Calculated properties

| crystal | symmetry | system | theory | result |
|---|---|---|---|---|
| Th2C | #166 | ISPIN = 1 | DFT (r2SCAN) | density 10.57 g/cm³; cohesive energy 6.76 eV/atom; states at Fermi level 1.138 per eV per atom |
| Sc4V2O9 | #165 | - | r²SCANh | calculated least direct gap 1.95 eV; density 4.24 g/cm³; energy above competing phases 47 meV/atom |
| Ca4CuIn12 | #229 | - | DFT (r2SCAN) | net moment 0.00 μB/atom |
| FePd12Sn3 | P4/mmm | (114) surface | DFT (r2SCAN) | work function 4.75 eV |